Calculated properties

DFT-PBE predicts that a neutral H interstitial (H_i) in Zr4HfC2N3 (No. 8) (cell size N_atoms = 30) has a largest shift of a host atom of 0.109 Å.
DFT-PBEsol predicts that a Si dopant on an Al site (SiAl) in AlInSc2O6 (No. 146) (1 out of 4) has a substitution energy of 2.68 eV.